Simulation summary

Formula & Space group & Case & Method & Remark & Result \\
\hline
the aqueous reaction H2O2 + GeH2F(GeH3) → H2O + GeH2F(OGeH3) & - & undissociated molecules at 1 mol/L in pure water, no explicit solvent & LC-ωPBE-D3(BJ)/SMD//B3LYP-D4 & checked against only a few measurements & Gibbs free energy of reaction at 25 °C -365.5 kJ mol⁻¹ \\
CH$_3$CNHCH$_2$ adsorbed on the Ru(0001) surface & - & - & optB88-vdW//rev-vdW-DF2 & the same calculation in rev-vdW-DF2 missed its lab check & E$_f$ [CH$_4$(g)/NH$_3$(g)/H$_2$(g) reference] 2.23 eV \\
H_O (one H on an O site) in amorphous In-Ga-Zn oxide with In:Ga:Zn = 1:1:2 & - & mean over 3 sites with 2 In + 2 Zn around the site & HSE & a learned potential made the glass; not checked against measurements & lowest barrier for a single H hop between metal atoms, charge state +1 2.11 eV \\
CrBa$_3$N$_3$ & P6$_3$/m & r2SCAN structure & HSE06 + Boltzmann transport with a constant relaxation time & the same calculation in r2SCAN missed its lab check on Hall coefficients for a constant mean free path; the structure isn't fully relaxed; a component's sign depends on the scattering that is assumed; so anisotropic that a polycrystal's value can lie far from the mean; numerically unsure, as it hardly conducts in one direction & ordinary Hall effect (OHE) coefficient in a weak a-axis magnetic field at 295 K (negative for electrons) 16.2 ×10⁻¹⁰ m³/C; low-field ordinary R$_H$ (295 K, H ∥ c) 614 ×10⁻¹⁰ m³/C; low-field ordinary Hall constant at 295 K, averaged over field directions (positive if hole-like) 215 ×10⁻¹⁰ m³/C \\
pseudomorphic V on Nb(110) & - & - & r2SCAN+rVV10 & this method missed its lab check on wetting & energy change per atom on transferring metal from its unstrained bulk to monolayer 1 (negative when it wets) 0.15 eV; film growth energy per atom for monolayer 2, referenced to the relaxed bulk metal 0.02 eV; film growth energy per atom for monolayer 3, referenced to the relaxed bulk metal 0.11 eV; change in surface energy on adding the first monolayer, relative to the bulk metal 0.32 J/m²; first-layer binding energy per atom with respect to isolated gas-phase atoms (positive if bound) 4.76 eV; energy per atom to bury the first monolayer beneath the top substrate layer -0.04 eV \\
gas-phase dissociation Ir(MeCp)(C4H6) → Ir(MeCp) + 1,3-C4H6 & - & ligand: butadiene & ωB97M-V//ωB97X-D3(BJ) & not checked against measurements & bond dissociation energy at 0 K 4.72 eV \\
Co(0001) (clean surface) & - & reaction HfCl4 → HfCl3* + Cl* at a full inhibitor layer of ethanol (bound by EtOH → C2H5O* + ½ H2; 5.4 per nm²), 1.47 nm² cell, gas at 10 Pa & transition-state theory on optB88-vdW//r2SCAN+rVV10 & not checked against measurements; from a constrained structure, not a true saddle; the inhibitors move aside, over an unknown barrier; the top may be a constrained point on the way into the layer; with estimated vibrations & k$_B$ T² d ln k/dT for the reaction from the adsorbed state at 250 °C 0.56 eV; decadic logarithm of the rate coefficient in s⁻¹ for reaction out of the adsorbed state at 250 °C 6.7; log10 of the rate constant of the reverse reaction in s⁻¹ at 250 °C 5.5; lg(r$_f$ / s⁻¹) per site, reverse reaction excluded, T = 250 °C -2.1 \\
hydroxylated hexagonal La$_2$O$_3$(0001) (10.0 OH/nm²) & - & aniline adsorbed, 1.20 nm² cell & optB88-vdW//r2SCAN+rVV10 & not checked against measurements; includes a rearrangement of the surface; the slab has a lower form; the surface has many forms, and lower ones may exist & ΔE$_{ads}$ for the molecularly adsorbed state (negative = stable) -1.11 eV \\
β1-trinickel silicide & - & - & HSE & not checked against measurements; this method has a lower state, which isn't used & S$_F$, summed over both spins 9.37 Å⁻²; ⟨v$_F$⟩ 2.34 ×10⁵ m/s; density of states at the Fermi level 0.348 states/(eV atom) \\
gas-phase ion-pair dissociation e⁻ + NClBr$_2$ → NBr$_2$⁺ + Cl⁻ + e⁻ & - & - & ωB97M-V//ωB97X-D3(BJ) & not checked against measurements & E$_{th}$ (thermochemical, 0 K) 7.64 eV \\
reaction Rh(Me-amd)(CO)2(g) + 4 H2O(g) → Rh(s) + 2 CO2(g) + 2 HCN(g) + 2 CO(g) + 15/2 H2(g) & - & Me-amd: N,N'-dimethylacetamidinate & CCSD(T) with measured sublimation enthalpies & - & reaction enthalpy ΔH at T = 298 K 4.72 eV \\
CoCl$_2$(10-14) & - & reaction Co* + 2 Cl* + PEt3(g) → Co vacancy + CoCl2(PEt3)(g) at a top Co atom (originally bonded to 5 Cl), 1.49 nm² cell & HSE06-D3(BJ)//r2SCAN+rVV10 & not checked against measurements; another spin state is close in energy & net reaction energy per atom removed 1.45 eV \\
amorphous phase of In-Ga-Zn-O with 1:2:1 cation stoichiometry & - & Ga atom (neighbours O at 1.88, 1.91 and 1.96 Å; nearest metal Zn at 2.94 Å; 1.93 Å from the defect) with the most spin in its sphere at an O vacancy (charge +1; the missing O was bonded to 1 In, 1 Ga and 1 Zn; nearest metals Ga at 1.9 Å, Zn at 2.0 Å, In at 2.9 Å, Ga at 3.1 Å and Ga at 3.2 Å) & HSE06 on r2SCAN geometries & a learned potential made the glass; this form is never the stable one in HSE06 & s-orbital spin population in the atom's PAW sphere 0.125 electrons; l = 1 projected spin population in the atom's PAW augmentation sphere 0.109 electrons; d-projected spin population within the atomic PAW sphere 0.010 electrons \\
CH$_2$CCH$_2$ adsorbed on the Mo(111) surface & - & - & detailed balance with unit sticking on r2SCAN+rVV10//rev-vdW-DF2 & the same calculation in rev-vdW-DF2 missed its lab check on binding energies & desorption rate constant at 200 °C, log10(k/s⁻¹) -13.4; desorption rate constant at 300 °C, log10(k/s⁻¹) -8.0; desorption rate constant at 400 °C, log10(k/s⁻¹) -4.3 \\
monoclinic (P21/c) HfO2 with Te on 3.12% of the cation sites & - & stress-free, one quasi-random Hf31TeO64 cell & HSE & not checked against measurements & shortest lattice parameter of the pseudocubic cell 5.137 Å; intermediate pseudocubic lattice parameter 5.177 Å; longest pseudocubic lattice parameter 5.316 Å \\
adsorbate-free Si(100) with buckled Si-Si dimers in a p(2×2) arrangement & - & Cl atom (in Cl2Sn; bonded to Sn, and to Si of the surface; one of 2 alike) of reacted SnCl4 (split into Cl2Sn (on Si) and 2 × Cl (on Si)), coverage 0.85 per nm² & PBEsol ΔSCF on r2SCAN+rVV10 geometries & its lab check passed, but had no case like this; other products may be lower & Cl 2p3/2 binding energy (referenced to the vacuum level of the adsorbate-free surface, calibrated to one measured line) 204.18 eV \\